Calculated properties

Calculations on vacancy-compensated 12.5 cation% La-doped HfO2 in the polar Pca21 structure (3.12% of O sites vacant, layer-by-layer dopant filling of adjoining cation planes stacked along a) (variable-cell relaxation to zero stress, Hf28La4O62 supercell) with r²SCAN+rVV10 yield a mean static permittivity (at fixed strain) of 23.5, a static permittivity along the long axis a (at fixed strain) of 20.4, a static permittivity along b (at fixed strain) of 25.1 and a static permittivity along the polar axis c (at fixed strain) of 25.0.
Calculations on the reaction N-AlMe(OiPr)* + N2H4 → N-Al(OiPr)(NHNH2)* + CH4 (co-reactant's ligand exchange; following N-H* + AlMe2(OiPr) → N-AlMe(OiPr)* + CH4; the grafted Al is bonded to one N and one NH2 of the surface) on AlN(10-10) with adsorbed NH2 (one per top Al) and H (one per top N) (surface supercell of 0.93 nm²) with r²SCAN+rVV10 yield a zero-point correction to the activation barrier (from the adsorbed state) of -0.13 eV, a zero-point correction to the transition-state energy (relative to the separated reactants) of -0.08 eV, a zero-point correction to the adsorption energy before reaction of 0.05 eV and a zero-point correction to the reaction energy (from the separated reactants to the separated products) of -0.02 eV.
Calculations on erbium-doped TiO2 anatase with interstitial hydrogen (1 Er in place of Ti and 1 H_int in 16 formula units) (lowest-energy configuration found, zero stress) with r²SCAN+rVV10 (remark: this method missed its lab check; the rutile cell can't hold a distortion that may lower it; these methods wrongly put other TiO2 phases below rutile) yield an energy relative to the rutile phase of 7.7 meV per formula unit.
Calculations on a Ga atom (bonded to 5 O; to 6 O without the defect; 2.21 Å from the defect) at an O vacancy holding one H (charge +1; as H on metal; the missing O was bonded to 1 In and 2 Ga; nearest metals Ga at 1.9 Å, Ga at 2.2 Å, In at 2.8 Å, In at 3.4 Å and In at 3.5 Å) in amorphous multicomponent oxide with In, Ga and Zn cations in a mole ratio of 3:1:1 with DFT-r2SCAN (remark: such values missed their lab check; a learned potential made the glass) yield a quadrupole coupling C_Q of ⁷¹Ga of 20.9 MHz and a field-gradient asymmetry η of 0.76.
Calculations on a vacancy of Cd next to interstitial H in zinc-blende CdTe (F-43m) (charge -1, C3v symmetry) with RPBE at r²SCAN's lattice yield a bond length H-Te (at the defect, 64-site cell, one k-point) of 1.681 Å.
Calculations on interstitially incorporated Ir in amorphous GeSe2 (charge state q = +1, electron chemical potential at midgap, average over the cells' most stable sites) with PBEsol on r²SCAN geometries (remark: not checked against measurements; a learned potential made the glass; the guest binds to a flaw of the glass in some cells) yield a solution energy (against bulk Ir) of -0.50 eV and a solution energy (against a free Ir atom) of -8.88 eV.
Calculations on the (Sn_{C}–V_{C}) defect complex in diamond (C) (overall spin moment 2 μB when the defect charge is 0, 1 μB when it is -1) with DFT-HSE06 (remark: such values missed their lab check) yield a relaxation energy (charge 0, from the geometry of charge -1) of 0.04 eV, a Huang Rhys factor (charge 0, from the geometry of charge -1) of 0.41, an effective phonon energy (charge 0, along the 0/-1 configuration coordinate) of 102 meV, a relaxation energy (charge -1, from the geometry of charge 0) of 0.04 eV, a Huang Rhys factor (charge -1, from the geometry of charge 0) of 0.40 and an effective phonon energy (charge -1, along the 0/-1 configuration coordinate) of 102 meV.
With DFT-HSE06, we obtain for an As dangling bond backed by two Ga and one As, near the Al2O3/As-terminated GaAs(001) interface (1.2 Å into the GaAs from interface 1, the upper As-terminated (001) face of GaAs against Al2O3, total charge 0, reaction: among the atoms of As• + HCl, a step that breaks Cl-H and forms As-H) (remark: one path at one site in one model; a more direct path may be much lower; not checked against measurements) a forward barrier of 0.06 eV and a reverse barrier of 1.81 eV.
Calculations on monoclinic (P21/c) Hf0.5Zr0.5O2 with La on 12.5% of the cation sites and Mo on 6.25% of the cation sites (stress-free, one quasi-random Hf13Zr13La4Mo2O64 cell) with r²SCAN+rVV10 (remark: the monoclinic phase is strongly distorted) yield a mean Bader charge of La of 2.16 e, a mean Bader charge of Hf of 2.72 e, a mean Bader charge of Zr of 2.68 e, a mean Bader charge of Mo of 2.89 e and a mean Bader charge of O of -1.32 e.
With HSE06+D3(BJ), we obtain for an O vacancy with added 2 F near the interface of amorphous Al2O3 on SnO(001) (distance from interface 1 into the amorphous Al2O3: 1.1 Å) (remark: one site in one model; not checked against measurements) a binding energy (positive if bound) relative to 2 free F atoms (charge 0 before and after) of 12.36 eV, a binding energy (positive if bound) relative to 2 free F atoms (Fermi level at the VBM of SnO) of 12.36 eV, a binding energy (positive if bound) relative to 2 free F atoms (Fermi level at mid-gap of SnO) of 12.36 eV and a binding energy (positive if bound) relative to 2 free F atoms (Fermi level at the CBM of SnO) of 12.36 eV.
With HSE06 on r²SCAN geometries, we obtain for an O atom (bonded to 3 In and 1 Zn; 3.88 Å from the defect) at interstitial H (charge +1; as a hydroxyl; nearest metals Zn at 2.3 Å, In at 2.6 Å, In at 2.7 Å, In at 2.7 Å and In at 2.8 Å) in amorphous In-Zn mixed oxide with a molar In-to-Zn ratio of 2:1 (remark: such values missed their lab check; a learned potential made the glass; the structure isn't a minimum in HSE06) a quadrupole coupling C_Q of ¹⁷O of -2.57 MHz.
Calculations on the removal of one surface atom as SiCl4(g) on Si(111), with one H on each top Si atom, after adsorbing 3.5 HCl per nm² (1.15 nm² cell) with HSE06//r²SCAN+rVV10 (remark: not checked against measurements; a rebuilt layer, which a real surface needn't reach; an upper bound; its electronic state is in doubt) yield a removal energy (at the easiest site found, with any ligands taken from the surface) of 4.37 eV.